DFT results

## 3C-SiC [F-43m], -1% biaxial strain in the (111) plane
GFN1-xTB (tight binding) results
energy relative to the unstrained cell: 3.519 meV/atom
mean in-plane stress, positive in tension: -5.090 GPa

## NbTaSe5 [Cm, monoclinic], uniaxially strained by +3% along [001], zero transverse strain
MACE-MPA-0 (machine-learned potential) results
energy relative to the unstrained cell: 1.581 meV/atom
uniaxial stress, positive in tension: 0.458 GPa

## calcium hexaboride [Pm-3m, cubic], under uniaxial strain of -0.75% in the [001] direction
AM05 results
energy relative to the unstrained cell: 1.199 meV/atom
uniaxial stress, positive in tension: -3.410 GPa

## MgZnO2 [R3m], +2.4% biaxial strain in the (0001) plane
LDA results
energy relative to the unstrained cell: 10.78 meV/atom
mean in-plane stress, positive in tension: 6.105 GPa

## AuPd [R-3m, rhombohedral], biaxial ε∥ = +0.5%, (0001) plane
PET-OMAD-S (machine-learned potential) results
energy relative to the unstrained cell: 0.579 meV/atom
mean in-plane stress, positive in tension: 1.169 GPa

## ordered Li0.5Na0.5Cl0.5Br0.5 [R3m, rhombohedral], biaxial ε∥ = -1.5%, (0001) plane
PBE results
energy relative to the unstrained cell: 1.560 meV/atom
mean in-plane stress, positive in tension: -0.775 GPa

## Ni3PtGe4 [Pm, monoclinic], biaxial ε∥ = +0.75%, (100) plane
PBEsol results
remark: doubtful
energy relative to the unstrained cell: 0.884 meV/atom

## Au3Pd [C2/m, monoclinic], biaxial ε∥ = +0.8%, (100) plane
EAM (force field) results
energy relative to the unstrained cell: 1.325 meV/atom
mean in-plane stress, positive in tension: 1.595 GPa

## AlSc2Y3N6 [P3m1, trigonal], under uniaxial strain of +2.4% in the [11-20] direction
PET-OMat-S (machine-learned potential) results
energy relative to the unstrained cell: 5.299 meV/atom
uniaxial stress, positive in tension: 5.578 GPa

## ordered AlSe0.5S0.5 [Pmn2_1, orthorhombic], under uniaxial strain of -0.8% in the [100] direction
PBE results
energy relative to the unstrained cell: 0.435 meV/atom
uniaxial stress, positive in tension: -0.656 GPa

## orthorhombic germanium monosulfide, biaxial ε∥ = +3.6%, (100) plane
rev-vdW-DF2 results
energy relative to the unstrained cell: 14.41 meV/atom
mean in-plane stress, positive in tension: 2.885 GPa

## K2Te [Fm-3m], +2.25% shear strain between [001] and [110]
AM05 results
energy relative to the unstrained cell: 0.469 meV/atom
shear stress: 0.147 GPa

## Ti2CN [Pmmn, orthorhombic], under uniaxial strain of +1.6% in the [010] direction
GFN1-xTB (tight binding) results
energy relative to the unstrained cell: 2.545 meV/atom
uniaxial stress, positive in tension: 4.908 GPa

## beta-hafnium molybdate, biaxial ε∥ = -2%, (001) plane
SevenNet-0 (machine-learned potential) results
energy relative to the unstrained cell: 5.903 meV/atom
mean in-plane stress, positive in tension: -3.635 GPa

## VTiSi4 [Amm2, orthorhombic], under uniaxial strain of -1.5% in the [001] direction
PET-OMat-S (machine-learned potential) results
energy relative to the unstrained cell: 1.586 meV/atom
uniaxial stress, positive in tension: -2.545 GPa

## TiVSi2 [Cmmm, orthorhombic], under uniaxial strain of +3% in the [001] direction
r2SCAN results
remark: doubtful
energy relative to the unstrained cell: 6.927 meV/atom